First-principles data

DFT (r2SCAN) gives Fe on Ga's site near the interface of amorphous SiO2 on amorphous InGaZnO4 (model 2) (4.1 Å into the amorphous InGaZnO4 from interface 1) (remark: one site in one model; the glass itself may hold the carrier; includes a wider rearrangement of the stack; an unsure charge correction) a thermodynamic charge-state transition energy (+2/+1) measured from the valence band top of amorphous InGaZnO4 of 0.13 eV and a thermodynamic charge-state transition energy (+1/0) measured from the valence band top of amorphous InGaZnO4 of 0.75 eV.